- Ca$_3$LaGaSb$_4$ (space group No. 9): r2SCAN formation energy -1.10 eV per atom
- Ca2RuIn (space group C2/m): r2SCAN atomic volume 26.1 Å³ per atom
- Li4SnTe4 (space group Pnma): HSEsol calculated band gap 1.47 eV
- beta-Ti$_3$Au: r2SCAN bulk modulus K 145 GPa
- AlPSe$_4$ (space group No. 82): diffusion Monte Carlo on cohesion (with LDA's fixed nodes, against r2SCAN) DMC correction to the cohesive energy 0.04 eV per atom
- LaScSb (space group No. 139), without spin polarization: r2SCAN+rVV10 atomic volume 28.5 Å³ per atom
- ZrTi3Mo2Fe12 (space group P-62m): r2SCAN highest magnetic moment on any atom 2.64 Bohr magnetons, μ_0M_s 1.24 T, unsigned degree of spin polarisation at E$_F$ 21 %, min(E$_{non}$-FM) − E$_{FM}$ 42 meV per magnetic atom
- Tl$_2$SnS$_2$ (space group No. 164), (10$\bar{1}$3) facet: PBEsol E$_{vac}$ − E$_F$ 3.83 eV
- W$_3$C$_2$ (space group No. 62): r2SCAN atomic volume 11.6 Å³ per atom
- Mn$_4$(SeO$_3$)$_3$(TeO$_3$) (space group No. 6): r2SCAN+U calculated band gap 3.51 eV
- CeScCdH$_7$ (space group No. 12): r2SCAN+rVV10 calculated band gap 0.00 eV
- InAlNbTe5 (space group P21): r2SCAN+rVV10 atomic volume 33.2 Å³ per atom